{"formula": "anatase TiO₂", "case": "substitutional aluminum impurity at the titanium site, spin magnetic moments of 1 and 0 μB in charge states 0 and -1, respectively", "xc": "HSE06 + one-dimensional multiphonon theory", "remark": "the same atoms are lower as another defect; other routes probably dominate; such values missed their lab check badly, and real capture can be far faster", "electron capture cross-section σ_n at room temperature via direct multiphonon emission, defect charge q = 0 before capture [cm²]": 5.2e-21, "electron capture cross-section σ_n at 150 K via direct multiphonon emission, defect charge q = 0 before capture [cm²]": 1.8e-21, "electron capture cross-section σ_n at 450 K via direct multiphonon emission, defect charge q = 0 before capture [cm²]": 1.6e-20, "electron capture coefficient C_n at room temperature by direct multiphonon capture, initial charge state 0 [cm³/s]": 6.5e-14, "local Arrhenius activation energy of the electron-capture cross-section σ_n at about 300 K, trap charge 0 before capture [eV]": 0.06}